DFT results

harmonic transition-state theory on rev-vdW-DF2 predicts that Si2H6* → 2 SiH3* on Cl-precovered Mo(110) (5.3 Cl/nm²) (1.12 nm² cell) (remark: this method missed its lab check on clean surfaces' barriers; an adsorbate has partly split; it may split as it lands; the layer rearranges into a higher form than its reference, and a lower one may exist) has a log10 of the forward rate constant in s⁻¹ (200 °C) of 8.2, a log10 of the forward rate constant in s⁻¹ (300 °C) of 9.0 and a log10 of the forward rate constant in s⁻¹ (400 °C) of 9.6.
harmonic transition-state theory on rev-vdW-DF2 predicts that the reaction cyclo[C(CHCH3)CCHCHCH]* + O* → cyclo[C(CHCH2)CCHCHCH]* + OH* on Ru(10-15) (remark: this method missed its lab check on barriers) has a log10 of the forward rate constant in s⁻¹ (200 °C, per site at unit coverages) of 3.9, a log10 of the forward rate constant in s⁻¹ (300 °C, per site at unit coverages) of 5.4, a log10 of the forward rate constant in s⁻¹ (400 °C, per site at unit coverages) of 6.4 and a log10 of the backward rate constant in s⁻¹ (300 °C, per site at unit coverages) of 3.2.